Simulation summary

Formula  Symmetry  System  Functional  Remark  Result
TaRuSi  P6̄m2  -  HSE06  -  electronic DOS in a window of about ±0.4 eV centered on the Fermi energy 0.384 states/eV per atom
ScInAl₂Sb₄  P3m1  m/n superlattice, m = 2, n = 2  r2SCAN  -  ΔE_f -0.23 eV per atom
Ba₄Pt₂AuZn  P6̄m2  -  EV93  -  calculated bandgap 0.00 eV
MnSeS  P3m1  m/n superlattice, m = 1, n = 1  LDA  -  electronic DOS in a window of about ±0.4 eV centered on the Fermi energy 0.636 states/eV per atom; spin polarization around the Fermi energy -20.35 %; largest local magnetic moment (spin contribution) 2.168 μB
ordered GeAs₀.₅P₀.₅  Aem2  m/n superlattice, m = 4, n = 4  LDA  -  electronic DOS in a window of about ±0.4 eV centered on the Fermi energy 0.264 states/eV per atom
BaPbTi₂S₆  P4/mmm  m/n superlattice, m = 2, n = 2  HSE06  -  ΔE_f -1.33 eV per atom
Fe₂CuCo₂NiCdGa  P4̄m2  m/n superlattice, m = 2, n = 2  r2SCAN  doubtful: it includes the strain energy of another functional's geometry  ΔE_f 0.03 eV per atom
HfBi2  P4/nmm  -  HSE06  -  bulk modulus 81 GPa
Ta2NiRh  Pmm2  1 + 1 superlattice  r2SCAN  -  avg. distance from Ni to its 12 NNs 2.764 Å
RhAl2  Fm-3m  -  r2SCAN  -  electronic DOS in a window of about ±0.4 eV centered on the Fermi energy 0.432 states/eV per atom
Hf4Au2AlIn  P4/mmm  1 + 1 superlattice  PET-OMat-S (machine-learned potential)  -  V/N 19.6 Å³/atom
Te₂Se  -  2D sheet, 2L, parallel, top-layer Te over bottom-layer Se  HSE12s  doubtful  E_vac − E_CBM 5.29 eV